{"formula": "TaCu3Zn2", "sg": "P4/mmm", "case": "neutral Ta vacancy, 24-atom cell, from the pure elements", "xc": "r²SCAN+SOC", "remark": "doubtful", "formation energy [eV]": 2.51}
{"formula": "monoclinic Cu3Zr", "sg": "C2/m", "case": "neutral B interstitial defect (B_i), 36-atom cell, Cu-rich", "xc": "r²SCAN+D3(BJ)-ATM", "formation energy [eV]": 0.61}
{"formula": "Cd2SnSi2O8", "sg": "C2/m", "case": "neutral O interstitial, 26-atom cell, from the pure elements", "xc": "PBEsol", "formation energy [eV]": 0.98}
{"formula": "triclinic AlGa6InP8", "sg": "P1", "case": "neutral vacancy on the P sublattice (V_P) (site 4 of 8), 32-atom cell, from the pure elements", "xc": "HSE06", "remark": "doubtful: it includes the strain energy of another functional's geometry", "formation energy [eV]": 2.63}
{"formula": "hexagonal GaNi6Ta", "sg": "P-6m2", "case": "neutral vacancy on the Ni sublattice (V_Ni) (site 2 of 2), 24-atom cell, from the pure elements", "xc": "r²SCAN+rVV10", "formation energy [eV]": 1.67}
{"formula": "TaOI2", "case": "neutral vacancy on the Ta sublattice (V_Ta) in a sheet, 32-atom cell, from the pure elements", "xc": "HSE06", "remark": "doubtful: it includes the strain energy of another functional's geometry", "formation energy [eV]": 6.38}
{"formula": "tetragonal Al6VNb", "sg": "P4/mmm", "case": "neutral vacancy on the Al sublattice (v_Al) (next to 8 Al, 2 Nb and 2 V), 32-atom cell, from the pure elements", "xc": "r²SCAN+SOC", "formation energy [eV]": 2.87}
{"formula": "tetragonal Al4Ni2MoNb", "sg": "P-4m2", "case": "neutral Mo-on-Al antisite defect (Mo_Al) (next to 4 Al, 2 Mo, 2 Nb and 4 Ni), 32-atom cell, from the pure elements", "xc": "r²SCAN+rVV10", "formation energy [eV]": 0.82}
{"formula": "triclinic Cu11NiLa", "sg": "P-1", "case": "neutral vacancy on the Cu sublattice (V_Cu) (next to 9 Cu, 2 La and 1 Ni), 26-atom cell, from the pure elements", "xc": "HSE06", "remark": "doubtful: it includes the strain energy of another functional's geometry", "formation energy [eV]": 0.97}
{"formula": "Ca2MgPt4Al3", "sg": "P-4m2", "case": "neutral Ca vacancy, 40-atom cell, from the pure elements", "xc": "r²SCAN+SOC", "remark": "doubtful: it includes the strain energy of another functional's geometry", "formation energy [eV]": 3.29}
{"formula": "tetragonal PtY2N2", "sg": "I4/mmm", "case": "neutral vacancy on the N sublattice (V_N), 25-atom cell, from the pure elements", "xc": "PET-MAD-S 1.6 (machine-learned potential)", "formation energy [eV]": 2.42}
{"formula": "orthorhombic Pd3PtSr2Si4", "sg": "C222", "case": "neutral vacancy on the Pd sublattice (V_Pd) (4-fold site), 30-atom cell, from the pure elements", "xc": "HSE06", "remark": "doubtful: it includes the strain energy of another functional's geometry", "formation energy [eV]": 2.10}
{"formula": "BaPdCu5P2", "sg": "P4/mmm", "case": "neutral P vacancy, 36-atom cell, from the pure elements", "xc": "r²SCAN+SOC", "remark": "doubtful: it includes the strain energy of another functional's geometry", "formation energy [eV]": 2.18}
{"formula": "triclinic Al3In3P2Sb4", "sg": "P1", "case": "neutral vacancy on the P sublattice (V_P) (next to 3 Al and 1 In), 24-atom cell, from the pure elements", "xc": "HSE06", "remark": "doubtful: it includes the strain energy of another functional's geometry", "formation energy [eV]": 3.29}
{"formula": "trigonal RuMo7N8", "sg": "P3m1", "case": "neutral vacancy on the Mo sublattice (V_Mo) (site 1 of 3), 32-atom cell, from the pure elements", "xc": "HSE06", "remark": "doubtful: it includes the strain energy of another functional's geometry", "formation energy [eV]": 1.38}
{"formula": "tetragonal Ga2Cu2NiPdZr2", "sg": "P-4m2", "case": "neutral vacancy on the Zr sublattice (V_Zr), 32-atom cell, from the pure elements", "xc": "r²SCAN+rVV10", "formation energy [eV]": 0.83}
{"formula": "orthorhombic Cu3Au", "sg": "Pmmm", "case": "neutral Au-on-Cu antisite defect (Au_Cu) (next to 4 Au and 8 Cu), 32-atom cell, Au-rich", "xc": "PBEsol", "formation energy [eV]": 0.14}
{"formula": "tetragonal NiPt4Sr2Si3", "sg": "P-4m2", "case": "neutral vacancy on the Si sublattice (V_Si) (5-fold site), 30-atom cell, from the pure elements", "xc": "r²SCAN", "formation energy [eV]": 1.77}
{"formula": "rhombohedral HfGaCr3Se8", "sg": "R3m", "case": "neutral vacancy on the Se sublattice (V_Se) (next to 3 Cr), 26-atom cell, from the pure elements", "xc": "HSE06", "remark": "doubtful: it includes the strain energy of another functional's geometry", "formation energy [eV]": 1.96}
{"formula": "Y3Sc4N7", "sg": "R-3m", "case": "neutral Sc-on-Y antisite (site 2 of 2), 42-atom cell, from the pure elements", "xc": "r²SCAN", "formation energy [eV]": -0.44}
{"formula": "Ca2Ni3ZnSi4", "sg": "P-4m2", "case": "neutral Si vacancy (site 3 of 3), 30-atom cell, from the pure elements", "xc": "HSE06", "remark": "doubtful: it includes the strain energy of another functional's geometry", "formation energy [eV]": 1.52}
{"formula": "cubic AuIrV6", "sg": "Pm-3", "case": "neutral B interstitial defect (B_i), 32-atom cell, from the pure elements", "xc": "PET-OMAD-S (machine-learned potential)", "formation energy [eV]": 1.69}
{"formula": "trigonal Zn6S3Se2Te", "sg": "P3m1", "case": "neutral vacancy on the S sublattice (V_S) (site 3 of 3), 36-atom cell, from the pure elements", "xc": "r²SCAN", "formation energy [eV]": 4.12}
{"formula": "tetragonal GaInS2", "sg": "I4/mcm", "case": "neutral S interstitial (S_i), 32-atom cell, from the pure elements", "xc": "r²SCAN-L", "remark": "doubtful: it includes the strain energy of another functional's geometry", "formation energy [eV]": 1.68}
{"formula": "monoclinic Sn2Zn2NaK3", "sg": "Pm", "case": "neutral H interstitial defect (H_i), 32-atom cell, from the pure elements", "xc": "PBEsol", "formation energy [eV]": 0.30}
{"formula": "orthorhombic Mo2WNbSe8", "sg": "Imm2", "case": "neutral vacancy on the Se sublattice (V_Se) (site 4 of 4), 24-atom cell, from the pure elements", "xc": "MACE-MPA-0 (machine-learned potential)", "remark": "doubtful: it includes the strain energy of another functional's geometry", "formation energy [eV]": 2.58}
{"formula": "Cu7Zn", "sg": "Fm-3m", "case": "neutral Cu-on-Zn antisite, 32-atom cell, Cu-rich", "xc": "PBEsol", "formation energy [eV]": -0.06}
{"formula": "orthorhombic PtCo2Y5", "sg": "Fmmm", "case": "neutral vacancy on the Pt sublattice (V_Pt), 32-atom cell, from the pure elements", "xc": "PBEsol", "formation energy [eV]": 3.73}
{"formula": "B2 zirconium cobalt", "sg": "Pm-3m", "case": "neutral Zr-on-Co antisite defect (Zr_Co), 32-atom cell, Zr-rich", "xc": "BEEF-vdW", "remark": "not the ground state; doubtful: it includes the strain energy of another functional's geometry", "formation energy [eV]": 1.40}
{"formula": "InGa6Sb7", "sg": "R3m", "case": "neutral In-on-Sb antisite (site 3 of 7), 42-atom cell, from the pure elements", "xc": "r²SCAN+SOC", "remark": "doubtful", "formation energy [eV]": 1.32}
{"formula": "rhombohedral Cu4Pt3", "sg": "R3", "case": "neutral B interstitial defect (B_i), 28-atom cell, Pt-rich", "xc": "HSE06", "remark": "doubtful: it includes the strain energy of another functional's geometry", "formation energy [eV]": 0.23}
{"formula": "Sn2Ge6Se7Te", "sg": "Pm", "case": "neutral Ge vacancy (site 6 of 6), 32-atom cell, from the pure elements", "xc": "MS0", "remark": "doubtful: it includes the strain energy of another functional's geometry", "formation energy [eV]": 1.11}